Within r2SCAN meta-GGA, trigonal Mg2SrP2 in P-3m1, trigonal is found to have a mean lattice thermal conductivity at 300 K of 7.756 W/(m K), a lattice thermal conductivity across the c axis at 300 K of 8.339 W/(m K), a lattice thermal conductivity along the c axis at 300 K of 6.590 W/(m K) and a mean lattice thermal conductivity at 300 K with a single isotope of each element of 7.872 W/(m K).